DFT results

We ran r²SCAN on r²SCAN+rVV10 geometries on a surface Hf atom (bonded to 3 O and 3 F, and to Cl of the adsorbate; 2.7 Å below the adsorbate-free surface's top heavy atom) beside intact adsorbed TaCl5 on HfO₂ (amorphous, 6.7 surface F per nm²) (0.84 nm⁻² coverage) (remark: one small patch, and a learned potential made the glass; the surface is metastable, as it has a lower form) and found that its Bader charge of Hf (ground state) is 2.67 e and its Bader charge of Hf (with the core hole, counting its charge) is 2.83 e.